With PBE0-D3(BJ)/SMD//B3LYP-D4, we obtain for Ge–O bond cleavage by H3PO4 in the germanium silicate cluster model GeF3-OSi(OH)3 in aqueous solution (3 additional explicit water molecules, 1 M etchant, associative mechanism) (remark: this method missed its lab check) a Gibbs energy of the fourth intermediate relative to the separated reactants (adduct, 25 °C) of -27.3 kJ/mol, a Gibbs energy of the fifth intermediate relative to the separated reactants (adduct, 25 °C) of -26.6 kJ/mol, a Gibbs energy of the sixth transition state relative to the separated reactants (Ge-O breaks, 25 °C) of -0.4 kJ/mol and a Gibbs energy of the product complex relative to the separated reactants (25 °C) of -18.2 kJ/mol.